Calculated properties

Nb3CN2 (P-3m1), biaxial ε∥ = -1.2%, (0001) plane by PBEsol → a-axis length 3.070 Å, unit-cell parameter c 7.760 Å, crystal density 8.355 g/cm^3, mean nearest-neighbour distance 2.182 Å, shortest C nearest-neighbour distance 2.171 Å, d_max from C to its first coordination shell 2.171 Å
Y2Sc3N5 (Immm) by PBEsol → a-axis length 3.263 Å, b 4.656 Å, unit-cell parameter c 16.39 Å, crystal density 5.105 g/cm^3, mean nearest-neighbour distance 2.275 Å
MoReTe4 (Cm) by optB88-vdW (remark: doubtful: it relaxed to a cell whose proportions differ from the given one's by over 8%) → formation energy 0.0 eV/atom
W2Mo (I4/mmm) by EAM (force field) → atomic volume 16 Å³/atom
Ag5NiSn2 (Pmmn) by PET-OMat-S (machine-learned potential) → min. optical phonon freq. at Γ (imag. as negative) 11.06 cm-1
alpha-WSi2, biaxial ε∥ = -2%, (001) plane by PBEsol → electronic density of states near the Fermi level (within about 0.2 eV) 0.094 states/eV per atom, energy difference ΔE with respect to the unstrained lattice 19.17 meV/atom, mean biaxial stress (tension positive) -11.69 GPa
BaNiCrF7 (C2) by PBE+U → formation energy -3.2 eV/atom
Bi4As (I4/mmm) by PBE → formation energy 0.2 eV/atom
Ba2CaNb3O9 (Cmmm) by PET-OMAD-S (machine-learned potential) → atomic volume 13 Å³/atom
HfRhGe (P-62m), -1% biaxial strain in the (0001) plane by PBEsol (remark: doubtful) → energy difference ΔE with respect to the unstrained lattice 2.066 meV/atom
LuVHg (Fmm2) by PBE → highest spin magnetic moment among all atomic sites 2.354 μ_B
MoReSe4, sheet, +2.25% uniaxial strain along a shortest lattice vector by rev-vdW-DF2 → electron work function 4.4 eV